When InAl2NP2 [Imm2] is calculated with PBEsol (remark: doubtful), the hole mass (harmonic mean over directions) is 0.514 m_e.

When WRuCoNi [Pmmm, no. 47] is calculated with HSE06 (remark: doubtful; without LO-TO splitting), the top optical phonon is 270 cm⁻¹.

When In3PTe2 [I4/mmm] is calculated with HSE06, the calculated band gap is 0.00 eV.

We ran WC on CaAuZn3 [I4mm, no. 107] and found that its bulk modulus is 77 GPa.

When MgHgTe2 [Pmn21] is calculated with PET-MAD-S 1.6 (machine-learned potential), the energy of formation is -0.65 eV per atom.

When CuIn2PSe2 [I-4m2, no. 119] (P = 2 GPa) is calculated with PBEsol, the calculated band gap is 0.00 eV.

We ran TASK on NaGeO6I [P312, no. 149] (-3% equibiaxial strain in (0001), other strain components zero) and found that its calculated band gap is 4.81 eV.

We ran ωB97X on MgAg2SnSSe3 [Cm] and found that its calculated band gap is 5.49 eV.

When RbVBr6 [C2/m] (on the lattice of RbVCl6) is calculated with LDA, the density of states within about 0.2 eV of the Fermi level is 0.312 states/eV per atom.

We ran r²SCAN on IrN2 [P21/c] (+2.4% biaxial strain in the (010) plane) and found that its calculated smallest direct gap is 0.932 eV.

When BaBiAsO6 [P312, no. 149] is calculated with BEEF-vdW, the calculated smallest direct gap is 1.616 eV.

We ran PET-OMAD-S+D3(BJ) (machine-learned potential) on YSc4AlN6 [Pmmm] and found that its energy of formation is -1.96 eV per atom.

When YFeO3 [R-3c, no. 167] is calculated with r2SCAN+SOC, the net moment is 0.99 μB per atom.

We ran LDA on KLaSn2O6 [Imm2] and found that its volume is 12.8 Å³ per atom.

When Cs2H2S [I4/mmm, no. 139] (lattice fixed to that of Rb2H2S) is calculated with HSE06, the calculated smallest direct gap is 3.923 eV.

We ran PET-OMat-S (machine-learned potential) on RbMgTlF4 [I4mm, no. 107] (biaxial ε_∥ = -1.2%, (001) plane) and found that its energy relative to the unstrained cell is 1.406 meV/atom and its mean in-plane stress, positive in tension is -1.096 GPa.

We ran r2SCAN+D3(BJ)-ATM on CdZn2SSe2 [Cm, no. 8] (remark: doubtful: it includes the strain energy of another functional's geometry) and found that its energy of formation is -0.85 eV per atom.

When V4Te7Se [P3m1, no. 156] is calculated with rVV10, the bulk modulus is 35 GPa.

We ran PBEsol on AgCd2InSe4 [I-42m, no. 121] and found that its energy of formation is -0.47 eV per atom.

When MgAuAs [P6_3mc, no. 186] is calculated with PET-OMAD-S (machine-learned potential), the energy of formation is -0.34 eV per atom.

We ran rMS-RPBEl on Ba2ScRuO6 [Fm-3m, no. 225] (remark: not the ground state) and found that its net moment is 0.30 μB per atom.

We ran OFR2 on Au5Ni [P4/mmm, no. 123] (lattice fixed to that of Pt5Ni) and found that its density of states within about 0.2 eV of the Fermi level is 0.425 states/eV per atom.

We ran PET-MAD-S 1.6 (machine-learned potential) on LuInC3N6 [R3] and found that its energy of formation is -0.47 eV per atom.

When RuO4 [C2/c] is calculated with rev-vdW-DF2 (remark: without LO-TO splitting), the top optical phonon is 953 cm⁻¹.